Simulation summary

rhombohedral BaTiO3 in R3m, rhombohedral, La substituting for Ba (LaBa) by r2SCAN with HSE06 band edges (remark: further charges may be stable) => no. of unpaired e⁻ (charge +1) 0.00, no. of unpaired e⁻ (charge 0) 1
monoclinic Sr4BiI5 in C2/m, monoclinic, Sr interstitial (Sr_i) by r2SCAN+rVV10 with HSE06 band edges (remark: further charges may be stable) => no. of unpaired e⁻ (charge +2) 0.00, no. of unpaired e⁻ (charge +1) 1
monoclinic Ba2SrWO6 in C2/m, monoclinic, F substituting for O (FO), Wyckoff site 4i, x = 0.28, y = 0, z = 0.21 by r2SCAN with HSE06 band edges (remark: further charges may be stable) => no. of unpaired e⁻ (charge +1) 0.00, no. of unpaired e⁻ (charge 0) 1
heidornite (Na2Ca3B5O8(SO4)2(OH)2Cl), Li substituting for Ca (LiCa), reduced coordinates (0, 0.39, 0.25), position 4e by r2SCAN with HSE06 band edges (remark: further charges may be stable) => no. of unpaired e⁻ (charge 0) 1, no. of unpaired e⁻ (charge -1) 0.00